Computed values

Compound, System, Method, Effective coordination number of Lu, Mean bond length of Lu [Å], Effective coordination number of Hf, Mean bond length of Hf [Å], Effective coordination number of Zr, Mean bond length of Zr [Å]
antipolar orthorhombic (Pbca) Hf0.5Zr0.5O2 with Lu on 6.25% of the cation sites and compensating vacancies on 1.56% of the O sites, "clamped to the polar phase's (001) plane at 0% biaxial strain, in its own lowest orientation, one quasi-random Hf15Zr15Lu2O63 cell", r2SCAN+rVV10, 6.4, 2.220, 6.8, 2.136, 6.7, 2.149